Computed values

| crystal | symmetry | system | functional | remark | result | measured |
|---|---|---|---|---|---|---|
| ZnAl2SnSb4 | P-42m | - | r2SCAN meta-GGA | - | density 4.94 g/cc; energy above the lowest-energy combination of other phases 5 meV per atom; cohesive energy per atom 2.93 eV atom⁻¹ | - |
| Zn2Be4Ni7Si | P4/mmm | - | r2SCAN meta-GGA | - | magnetic moment per atom 0.00 Bohr magnetons per atom | - |
| CsAgIn2Te4 | P3121 | - | r2SCAN meta-GGA | - | average volume per atom 37.6 Å³ per atom | - |
| W3TeO12 | R-3 | - | r2SCAN+U | - | average volume per atom 12.6 Å³ per atom | - |
| UMn2 | Fd-3m | - | r2SCAN meta-GGA | - | computed bandgap energy 0.00 eV | band gap = 0 eV (MgCu2 type, metallic, no gap) |
| VInO4 | Cmcm | - | DD-r2SCANH with spin-orbit coupling | - | DD-r2SCANH minimum direct gap minus fundamental gap 0.00 eV | - |
| ordered PtGe0.75Si0.25Te | R3 | (01-12) facet | r2SCAN+rVV10 | may be polar | E_surf 1.31 J/m2 | - |
| MoF4 | Fdd2 | - | r2SCAN+U | - | ΔEf -2.67 eV atom⁻¹ | - |
| BiF3 | R-3c | - | HSE06 hybrid DFT | - | computed bandgap energy 4.19 eV | - |
| majindeite (Mo3Mg2O8) | - | temperature: 300 | r2SCAN meta-GGA | - | c-axis κ_lat at 300 K from first-principles Boltzmann transport (r²SCAN) 12.16 W/m·K | - |
| S10As8O12 | Cm | (201) facet | r2SCAN+rVV10 | - | E_surf 0.13 J/m2 | - |
| Zr3GeO8 | I-42m | (100) facet | r2SCAN meta-GGA | - | E_surf 1.57 J/m2 | - |